Compound; Symmetry; Functional; Heat of formation [eV atom⁻¹]
Cs2S2SeSn; C2/m, #12; r2SCAN+rVV10; -1.15
Nb-Ru-Au compound NbRu2Au; P4/mmm, #123; DFT-r2SCAN; -0.14
barium silver americium sulfide (BaAgAmS3); C2/m, #12; r2SCAN+rVV10; -1.72
Na4Co7(PO4)6; Cm; r2SCAN+U; -2.17
strontium scandium tungsten oxide (Sr2ScWO6); P2_1/c, #14; r2SCAN+U; -3.18
strontium indium germanide (Sr2In3Ge); Cm, #8; DFT-r2SCAN; -0.53
Mn-Au compound Mn3Au4; I4/mmm, #139; DFT-r2SCAN; -0.29
copper aluminum tungsten oxide (CuAlW2O8); P2/c, #13; DFT-r2SCAN; -2.27